First-principles data

Q: What does r²SCAN give for the 193Ir Mössbauer resonance in Zr5Ir2In4 intermetallic (Pbam)?
A: The electric quadrupole splitting at the iridium nucleus is 4.68 mm/s, the main component V_zz of the EFG tensor at Ir is 30.0 ×10²¹ V/m² and the η of the EFG at Ir is 0.25.

Task: estimate the r²SCAN result for the 197Au Mössbauer resonance in Sc2Pd2Au intermetallic (C2/c).
Answer: electric quadrupole splitting at the gold nucleus 1.61 mm/s, main component V_zz of the EFG tensor at Au 14.7 ×10²¹ V/m² and η of the EFG at Au 0.44